DFT results

amorphous In-Ga-Zn-O (In:Ga:Zn = 3:2:1), O atom (neighbours Zn at 1.95 Å (which has 5 O), In at 2.15 Å (5 O), In at 2.17 Å (5 O), In at 2.22 Å (6 O)), defect-free, quenched sample 8, 1 eV broadening, energy scale calibrated to ZnO's measured peak by r2SCAN with half a core hole (remark: not checked against measurements; a learned potential made the glass) => peak cross-section of the O K-edge absorption (1st of 3 peaks) 1.10 Mb, peak cross-section of the O K-edge absorption (2nd of 3 peaks) 1.15 Mb, peak cross-section of the O K-edge absorption (3rd of 3 peaks) 0.88 Mb
amorphous In-Ga oxide (In:Ga = 1:5), O atom (neighbours Ga at 1.81 Å (which has 4 O), Ga at 2.03 Å (6 O), Ga at 2.05 Å (5 O), Ga at 2.19 Å (5 O); 2.34 Å from the defect) at an O vacancy (charge +2; the missing O was bonded to 3 Ga; nearest metals Ga at 2.1 Å, Ga at 2.5 Å, Ga at 2.8 Å, Ga at 3.1 Å and Ga at 3.2 Å), 1 eV broadening, energy scale calibrated to ZnO's measured peak by r2SCAN with a full core hole (remark: not checked against measurements; a learned potential made the glass) => peak cross-section of the O K-edge absorption (1st of 2 peaks) 1.19 Mb, peak cross-section of the O K-edge absorption (2nd of 2 peaks) 0.95 Mb